DFT results

r²SCAN+rVV10//rev-vdW-DF2 run on CHC(O)CO* → CHC(C)O* + O* on Ir(100) (remark: the same calculation in rev-vdW-DF2 missed its lab check) finished: activation barrier from the adsorbed reactant = 0.90 eV
rev-vdW-DF2 run on surface reaction RhF_ad → Rh_ad + F_ad on Zn/Rh(111) (Zn precoverage 11.9 atoms nm⁻²), 1.01 nm² cell (remark: this method missed its lab check on clean surfaces' barriers) finished: activation barrier from the adsorbed reactant = 0.15 eV, energy of the transition state less that on the clean surface, both relative to the gas = -2.02 eV